Simulation summary

The O–N complex (O(C)–N(C)) in 4H-silicon carbide (P63mc) (charge-state-specific ground-state geometry) was studied in HSE06 (remark: the pair may not be bound; not checked against measurements), where its algebraically smallest eigenvalue of Pij, the elastic dipole tensor, in the +2 charge state with EF at the valence-band edge (positive if the crystal expands) equals -13.3 eV, its middle of the three eigenvalues of the elastic dipole P, charge state q = +2, Fermi level pinned at the VBM, P > 0 for expansion equals -3.3 eV and its highest principal component of the elastic dipole tensor, P_max (charge state +2, Fermi level at the valence band maximum, positive for expansion of the host) equals 11.9 eV. missing O atom with F added, near the boundary of amorphous Al2O3 on amorphous SiO2 (at a depth of 0.6 Å in amorphous Al2O3 from interface 1) was studied in HSE06 (remark: one site in one model), where its total spin magnetic moment (q = -1) equals 0.00 Bohr magnetons, its nearest-neighbor distance of the F atom, to Al, charge state -1 equals 1.735 Å and its q_IAO(F), charge state -1 equals -0.50 e. a neutral Sn atom interacting with a neutral Lu atom in vacuum (lowest-lying state found, measured from the free-atom dissociation limit) was studied in scalar-relativistic PBE0 (remark: not checked against measurements), where its interaction potential at an internuclear distance of 2.6 Å equals -1.950 eV. The reaction [C6H17N2Si]* + MoO2Cl2 → Cl* + [C6H17N2Si]MoO2Cl* at a full inhibitor layer of bis(dimethylamino)dimethylsilane (bound by SiMe2(NMe2)2 → SiC6H17N2* + ½ H2; 1.9 per nm²) on clean (0001) surface of ruthenium (surface cell area 1.57 nm², p = 10 Pa) was studied in transition-state theory on rev-vdW-DF2//r2SCAN+rVV10 (remark: not checked against measurements; from a constrained structure, not a true saddle; the adsorbed precursor is ionized, so this holds only at about one per cell; the product can fall back, so it assumes a further step that takes 1 s; with estimated vibrations), where its log10 of the site-normalised net rate (s⁻¹) at 250 °C, parallel reactions not considered equals -7.4, its log10 of the site-normalised net rate (s⁻¹) at 400 °C, parallel reactions not considered equals -8.8 and its log10 of the site-normalised net rate (s⁻¹) at 550 °C, parallel reactions not considered equals -9.6. an unsupported 8-cation-layer ZrO2 (-101) slab cleaved from the monoclinic P21/c phase (exchange of one O for 2 F on both faces, 2 per face per 35 Å² cell) was studied in one-shot HSE06 on r2SCAN+rVV10 orbitals and geometries (remark: not checked against measurements; the k-mesh can miss a band edge), where its two-surface average ionization energy (IE) equals 9.37 eV, its electron affinity χ (two-surface average) equals 3.87 eV and its calculated energy band gap (counting any surface states) equals 5.49 eV. Within LAK on r2SCAN geometries, a Zn atom (bonded to 4 O at 1.93 to 1.96 Å) in amorphous indium gallium zinc oxide with an atomic ratio of In:Ga:Zn = 2:2:1 (no defects, quench #8) (remark: such values missed their lab check; a learned potential made the glass) is found to have a C_Q(⁶⁷Zn) of -7.7 MHz. Within LDA, rutile-type TiO2 with 2 Sc and 2 Sb substituted on the Ti sublattice per 8-formula-unit cell (lowest-energy configuration found, zero stress, space group C2/m, axes of the ideal rutile cell with a ≤ b) (remark: not checked against measurements) is found to have a lattice parameter a of 4.627 Å, a lattice constant b of 4.627 Å, a cell length c of 3.032 Å, a volume per formula unit of 32.45 Å³ and a maximum angular distortion of the unit cell from 90° of 1.4 degrees. An F atom (bonded to 2 Al of the surface) of reacted SnF4 (split into F3HOSn (with OH from the slab, on O) and F (on Al)) on hydroxyl-covered (0001) face of alpha-Al2O3 bearing 15.3 bridged OH groups per square nanometre (surface coverage 0.73 nm⁻²) was studied in PBEsol ΔSCF on r2SCAN+rVV10 geometries (remark: its lab check passed, but had no case like this; other products may be lower), where its F 1s XPS peak position on a binding-energy scale zeroed at the adsorbate-free surface's vacuum level and calibrated with one measured line equals 689.42 eV. Within G₀W₀@r2SCAN + r2SCAN relaxation energies, Ag incorporated on the Y sublattice in C-type yttria (Wyckoff 8a site, 6-fold coordinated by O, mean neighbour distance 2.28 Å) (remark: less sure for a partly filled d or f shell; the host's gap may be too narrow; not converged with the cell's size; not checked against measurements) is found to have a (+1/+2) thermodynamic transition level above the valence band edge of 0.87 eV and a (-2/-1) thermodynamic transition level above the valence band edge of 2.65 eV. Within r2SCAN-D4//ωB97X-D3(BJ), the gas-phase dissociative electron attachment e⁻ + HCOOMe → O2CH⁻ + CH3 (parent molecule: methyl formate) (remark: not checked against measurements) is found to have a thermochemical threshold at 0 K of 0.15 eV. The reaction Cl* + SiMe3* → SiMe3Cl (ligand's removal by a reducing agent's fragment; following SiMe3Cl → SiMe3* + Cl*; the grafted Si is bonded to three Co of the surface) on uncovered Co(0001) surface (cell cross-section 0.84 nm² parallel to the surface) was studied in r2SCAN+rVV10 (remark: not checked against measurements), where its E_act equals 1.56 eV, its reverse barrier from the adsorbed products equals 0.53 eV and its overall activation energy, largest rise from any state to a later one, with desorption included equals 1.67 eV. Within rev-vdW-DF2//r2SCAN+rVV10, the reaction [S]* + HfCp2Me2 → Me* + [S]Hf(C5H5)2Me* (HfCp2Me2 = bis(cyclopentadienyl)dimethylhafnium) at a full inhibitor layer of butanethiol (bound by BuSH → C4H9* + S* + ½ H2; 2.7 per nm²) on clean (110) surface of tungsten (cell footprint 1.48 nm²) (remark: not checked against measurements; from a constrained structure, not a true saddle) is found to have a ΔE‡ relative to the separated reactants of 0.91 eV and an activation energy from the adsorbed state of 1.60 eV. gaseous Zr(NH2)2(NMe2)2 (name: diamidobis(dimethylamido)zirconium) was studied in B2GP-PLYP-D3(BJ)//ωB97X-D3(BJ) (remark: not checked against measurements; more diffuse functions might bind the anion more; the ion is at best metastable), where its AEA equals -0.58 eV and its negative-ion vertical detachment energy equals 0.13 eV. Hf(NEt2)4 adsorbed on bare Cu2O(111) (molecular adsorption, coverage 0.81 nm⁻²) was studied in HSE06-D3//r2SCAN+rVV10 (remark: not checked against measurements), where its adsorption energy E_ads (negative = exothermic) equals -3.67 eV. An O atom (bonded to 2 In and 1 Ga; 3.46 Å from the defect) at an O vacancy holding two H (charge 0; as two H on metals; the missing O was bonded to 2 In, 1 Ga and 1 Zn; nearest metals Zn at 1.9 Å, Ga at 2.1 Å, In at 2.5 Å, In at 3.1 Å and In at 3.6 Å) in amorphous indium gallium zinc oxide with an atomic ratio of In:Ga:Zn = 3:2:1 was studied in LAK on r2SCAN geometries (remark: such values missed their lab check; a learned potential made the glass), where its ¹⁷O QCC (C_Q) equals 5.32 MHz. Within rev-vdW-DF2//r2SCAN+rVV10, the reaction MoO2Cl2 → MoO2Cl2* (between the inhibitors) at a full inhibitor layer of aniline (bound by aniline → C6H6N* + ½ H2; 4.5 per nm²) on bare TiN(100) surface (cell footprint 1.78 nm²) (remark: not checked against measurements) is found to have a reaction energy before product desorption, relative to the separated reactants of -2.20 eV. The reaction Hf(HCOO)* + HCOOH(g) → Hf(HCOO)2* + H* (on O) at a top Hf atom (originally bonded to 5 O) on bare amorphous HfO2 (1.19 nm² cell) was studied in ωB97M-V//r2SCAN+rVV10 (remark: not checked against measurements; a state may be metastable; one patch of a glass that a learned potential made), where its energy change on ligand uptake equals -1.96 eV. Within transition-state theory on rev-vdW-DF2//r2SCAN+rVV10, tetrakis(dimethylamido)hafnium adsorbed on a full inhibitor layer of benzotriazole (bound by benzotriazole + OH* → C6H4N3* + H2O; 2.1 per nm²), less one molecule per cell, on a-SiO2 (4.1 OH/nm²) (surface cell area 1.45 nm², p = 10 Pa) (remark: not checked against measurements; one patch of a glass that a learned potential made; the reference layer relaxed to a lower form; the slab has a lower form; with estimated vibrations) is found to have a log10(equilibrium coverage) of the molecularly adsorbed species at 250 °C, as a fraction of sites and with reactions neglected of -10.2. Within B2GP-PLYP-D3(BJ)//ωB97X-D3(BJ), gaseous Ni(CO)2(CNMe) (name: dicarbonyl(methyl isocyanide)nickel) (remark: not checked against measurements; the double hybrid and the other functionals disagree) is found to have an IE_ad of 8.51 eV. a neutral Cl atom interacting with a neutral Cs atom in vacuum (lowest-energy state found, classical scattering from the repulsive branch, Cs incident on Cl at rest, as a function of laboratory energy) was studied in scalar-relativistic r2SCAN (remark: not checked against measurements), where its Sn at 475 eV equals 785 eV Å², its Sn at 1425 eV equals 1380 eV Å², its Sn at 4749 eV equals 2230 eV Å² and its Sn at 14247 eV equals 3220 eV Å². Sc-doped wurtzite AlN with Sc on 25% of cation sites ((0001) film, biaxial strain ε = +1%, one quasi-random cation arrangement in an Al36Sc12N48 cell) was studied in r2SCAN (remark: the same calculation in r2SCAN+rVV10 missed its lab check), where its squared thickness-mode coupling factor k_t² equals 19.6 %. Within rev-vdW-DF2, the surface reaction Rh(CH2CHCH2)* → Rh(CH2CCH2)* + H* on the Si-terminated MnP-type RhSi(011) surface (axes b < a < c) (remark: this method missed its lab check; the barrier may be too low, as DFT didn't follow the whole path) is found to have a transition-state energy relative to the adsorbed reactant of 1.50 eV. Within HSE06 on r2SCAN geometries, an O atom (bonded to 1 Ga and 2 Zn; 3.60 Å from the defect) at an O vacancy holding one H (charge -1; as H on metal; the missing O was bonded to 2 Ga and 2 Zn; nearest metals Ga at 1.8 Å, Zn at 2.6 Å, Zn at 2.8 Å, Zn at 3.3 Å and Zn at 3.4 Å) in amorphous Ga-Zn oxide (Ga:Zn = 1:2) (remark: such values missed their lab check; a learned potential made the glass; metals trap two of the electrons, and in HSE06 such forms are almost never as stable as charge +1; includes a lasting rearrangement of the glass) is found to have a ¹⁷O QCC (C_Q) of 5.73 MHz. Within HSE06, the O–O complex (O(i)–O(N)) in β-silicon nitride (P63/m) (charge-state-specific ground-state geometry) (remark: not checked against measurements) is found to have a (-1/0) thermodynamic transition level above the valence band edge of 1.26 eV, a d(ET − EV)/dp, 0/-1 level of -7 meV/GPa and a shift per unit pressure of the (0/-1) trap depth measured from the conduction band edge, EC − ET of 21 meV/GPa. gaseous SnH3(SiMe3)⁻ (doublet, anion of: trihydrido(trimethylsilyl)tin) was studied in ωB97X-D3(BJ) (remark: the ion is at best metastable), where its maximum Hirshfeld spin population on a single terminal H atom bonded to the central Sn equals 0.20 and its Hirshfeld spin population on the trimethylsilyl ligand equals 0.40. Within HSE06 on r2SCAN+rVV10 geometries, Al,Y-codoped polar orthorhombic (Pca2_1) ZrO2 with Al on 3.12% and Y on 3.12% of the cation sites and compensating vacancies on 1.56% of the O sites (zero stress, one Zr30AlYO63 SQS supercell, coherent switching, oxygen moving across the cation planes, Pbcm pathway) (remark: not checked against measurements) is found to have an energy barrier for polarization reversal of 149.5 meV per formula unit. The reaction SiH2Cl* → SiH2* + Cl* (decomposition of an adsorbed fragment; the group's Cl moves to a surface Ge atom that is three or more bonds from its site, and its Si atom bonds to a surface Ge atom that is two bonds from its site) at the two atoms of one dimer (Ge-SiH2Cl and Ge-Cl) on otherwise clean Ge(001)-2×1 (2.56 nm² cell) was studied in transition-state theory on rev-vdW-DF2//r2SCAN+rVV10 (remark: r2SCAN+rVV10 missed its lab check on barriers; a higher saddle may lie on the way; a state with two lone dangling bonds may have a lower, spin-polarized form; other bonds change too), where its log10 of k in 1/s for the activated step at a temperature of 300 °C equals 2.4, its log10 of k in 1/s for the activated step at a temperature of 400 °C equals 3.9 and its log10 of k in 1/s for the activated step at a temperature of 500 °C equals 5.0. a cluster of 6 Sn atoms on adsorbate-free Si(100) in the p(2×2) buckled-dimer reconstruction (non-reacted adsorption configuration) was studied in HSE06+D3(BJ)//r2SCAN+rVV10 (remark: the same calculation in r2SCAN+rVV10 missed its lab check; a larger cell may hold a lower, longer shape; the flat form isn't level), where its energy of the heaped or upright form less the flat-lying form equals 0.52 eV. Within ωB97M-V//ωB97X-D3(BJ), gaseous AlCl2(NHMe) (name: dichloro(methylamido)aluminium) (remark: not checked against measurements) is found to have an IE_ad of 8.98 eV, an AEA of 0.53 eV and a negative-ion vertical detachment energy of 1.65 eV. Within PBEsol, wurtzite GaN with Zn on 8.33% of the cation sites and Ti on 8.33% of the cation sites ((0001) film at 0% biaxial strain, one quasi-random Ga40Zn4Ti4N48 cell) (remark: the same calculation in r2SCAN+rVV10 missed its lab check) is found to have an in-plane optical dielectric constant (perpendicular to c) of 6.29 and an electronic dielectric constant along [0001] of 6.67. a perovskite cell of 8 SrTiO3 units with 1 of its titanium atoms replaced by silicon (R-3 phase, no external stress) was studied in r2SCAN+rVV10 (remark: not checked against measurements), where its Ti effective coordination number equals 5.9, its Δr_max(Ti) from the ideal site equals 0.00 Å, its average length of the bonds to silicon equals 1.839 Å, its shortest Si–X bond (X = any bonded atom) equals 1.839 Å, its Si effective coordination number equals 6 and its Δr_max(Si) from the ideal site equals 0.00 Å. Within B2GP-PLYP-D3(BJ)//ωB97X-D3(BJ), the gas-phase dissociative ionization e⁻ + ZrF4(NHMe2) → ZrF3(NHMe2)⁺ + F + 2 e⁻ (remark: not checked against measurements) is found to have a thermochemical threshold at 0 K of 12.41 eV.